Simulation summary

formula; space group; theory; result
Sn2Pd7Y; #139; r²SCAN; "average Bader volume per Y atom 13.2 Å3; average Bader volume per Pd atom 19.4 Å3; average Bader volume per Sn atom 17.3 Å3"
SnInY4C2; #187; r²SCAN; "average Bader volume per Y atom 16.0 Å3; average Bader volume per In atom 39.1 Å3; average Bader volume per Sn atom 38.0 Å3; average Bader volume per C atom 20.4 Å3"
Zn6PdIr2; #162; r²SCAN; "average Bader volume per Ir atom 19.1 Å3; average Bader volume per Pd atom 17.1 Å3; average Bader volume per Zn atom 11.3 Å3"
Cs2S2O3; #14; r²SCAN; "average Bader volume per Cs atom 37.3 Å3; average Bader volume per S atom 19.3 Å3; average Bader volume per O atom 18.4 Å3"
BiBa4SbO; #107; r2SCAN+rVV10; "average Bader volume per Ba atom 29.9 Å3; average Bader volume per Bi atom 62.4 Å3; average Bader volume per Sb atom 57.4 Å3; average Bader volume per O atom 17.3 Å3"
Pd9Cu2Sb; P4/mmm; r²SCAN; "average Bader volume per Pd atom 15.4 Å3; average Bader volume per Cu atom 11.4 Å3; average Bader volume per Sb atom 16.4 Å3"
TiK2O2Se; #15; r²SCAN; "average Bader volume per K atom 20.6 Å3; average Bader volume per Ti atom 8.3 Å3; average Bader volume per O atom 17.1 Å3; average Bader volume per Se atom 39.8 Å3"
Sn4Ag3Ca2; #69; r²SCAN; "average Bader volume per Ca atom 15.6 Å3; average Bader volume per Ag atom 23.6 Å3; average Bader volume per Sn atom 29.1 Å3"
HfZn2O4; #12; r²SCAN; "average Bader volume per Zn atom 11.0 Å3; average Bader volume per Hf atom 10.1 Å3; average Bader volume per O atom 14.2 Å3"
C24H24N2O2; P-1; r2SCAN+rVV10; "average Bader volume per C atom 9.9 Å3; average Bader volume per H atom 6.3 Å3; average Bader volume per O atom 18.0 Å3; average Bader volume per N atom 14.3 Å3"
ZnMg2Sr; #63; r²SCAN; "average Bader volume per Sr atom 23.1 Å3; average Bader volume per Mg atom 18.2 Å3; average Bader volume per Zn atom 47.6 Å3"
ZnMgTe2; #115; r2SCAN+rVV10; "average Bader volume per Mg atom 7.5 Å3; average Bader volume per Zn atom 17.1 Å3; average Bader volume per Te atom 49.1 Å3"
PuLiCs2Cl6; #225; r2SCAN+U; "average Bader volume per Cs atom 38.3 Å3; average Bader volume per Li atom 3.8 Å3; average Bader volume per Pu atom 19.9 Å3; average Bader volume per Cl atom 33.3 Å3"
TlCu3S2; C2/m; r²SCAN; "average Bader volume per Tl atom 28.6 Å3; average Bader volume per Cu atom 12.2 Å3; average Bader volume per S atom 21.3 Å3"
In12Ag7Ca2; #174; r²SCAN; "average Bader volume per Ca atom 16.3 Å3; average Bader volume per Ag atom 24.3 Å3; average Bader volume per In atom 23.9 Å3"
C10H3Cl6NO; P21; r2SCAN+rVV10; "average Bader volume per C atom 9.5 Å3; average Bader volume per H atom 5.3 Å3; average Bader volume per O atom 15.4 Å3; average Bader volume per N atom 10.2 Å3; average Bader volume per Cl atom 30.5 Å3"
NpBrClF; R3m; r2SCAN+rVV10; "average Bader volume per Np atom 19.4 Å3; average Bader volume per Br atom 36.1 Å3; average Bader volume per Cl atom 30.7 Å3; average Bader volume per F atom 11.3 Å3"
Ni3Hf; #166; r²SCAN; "average Bader volume per Hf atom 12.1 Å3; average Bader volume per Ni atom 12.7 Å3"
CuNpCsPo3; #63; r2SCAN+rVV10; "average Bader volume per Cs atom 38.7 Å3; average Bader volume per Np atom 23.4 Å3; average Bader volume per Cu atom 17.9 Å3; average Bader volume per Po atom 46.9 Å3"
silver carbonate; #15; r²SCAN; "average Bader volume per Ag atom 18.2 Å3; average Bader volume per C atom 3.0 Å3; average Bader volume per O atom 12.7 Å3"
Sr2PtBi2; C2/m; r2SCAN+rVV10; "average Bader volume per Sr atom 20.8 Å3; average Bader volume per Pt atom 30.9 Å3; average Bader volume per Bi atom 38.8 Å3"
PuZn2CsBr8; #148; r2SCAN+U; "average Bader volume per Cs atom 42.0 Å3; average Bader volume per Zn atom 14.0 Å3; average Bader volume per Pu atom 21.8 Å3; average Bader volume per Br atom 39.7 Å3"
K3LiMn2Br9; P-3m1; r2SCAN+U+rVV10; "average Bader volume per K atom 23.5 Å3; average Bader volume per Li atom 3.7 Å3; average Bader volume per Mn atom 11.1 Å3; average Bader volume per Br atom 36.9 Å3"
Fe2CrAl; Fm-3m; r²SCAN; "average Bader volume per Fe atom 15.0 Å3; average Bader volume per Cr atom 11.3 Å3; average Bader volume per Al atom 7.0 Å3"